Computed values

DFT-r2SCAN predicts that R3m-phase InGaZnO$_4$ doped on the In site at P/(P + In) = 11.1 at.% (1.4×10²¹ P atoms/cm³) (crystalline, Ga and Zn in distinct layers, ordered neutral dopants, lattice constants fixed at pristine r2SCAN values, dopant site symmetry m, SOC neglected) (remark: not checked against measurements; another form is close in energy, and other methods may prefer it) has a calculated ⟨E⟩ − E$_{VBM}$ of the P s gap level of 1.12 eV, a calculated onset of the P s impurity band in the band gap, measured from the valence band top of 0.83 eV, a calculated P s gap-band top above the valence-band top of 1.18 eV, a degree of filling of the P s level within the gap of 100 % and a P localization of the in-gap P-s level of 32 %.